- pristine rhodium (111) substrate, surface Rh atom (bonded to 9 Rh, and to Al of the adsorbate; level with the adsorbate-free surface's top heavy atom) beside intact adsorbed AlMeCl2, coverage = 1.01/nm2: r²SCAN ΔSCF on r²SCAN+rVV10 geometries (remark: its lab check passed, but had no case like this) Rh 3d5/2 binding energy (referenced to the Fermi level, calibrated to one measured line) 306.82 eV, ΔBE(Rh 3d5/2) vs. the substrate peak -0.40 eV, Rh 3d5/2 core-level shift excluding final-state screening, relative to the same line of the substrate -0.56 eV, final-state relaxation term in BE(Rh 3d5/2) − BE(substrate Rh 3d5/2) 0.16 eV